| Compound | Symmetry | Functional | Calculated band gap [eV] |
|---|---|---|---|
| CrP₂RuSr | I-4m2 | HSE06 | 0.00 |
| Cl₆CrRbSb | C2 | HSE06 | 3.38 |
| GaMoO4 | I41md | GW (G₀W₀@r2SCAN) | 1.90 |
| Rb2Cd2(SO4)3 | P213 | HSE06 | 5.99 |
| F₄SnZn | C2/c | HSE06 | 4.19 |
| N₆Sc₅Ta | C2/m | HSE06 | 0.00 |
| CuRhSe4 | C2/m | HSE06 | 0.00 |
| AcCsMnSe₃ | Cmcm | HSE06 | 3.07 |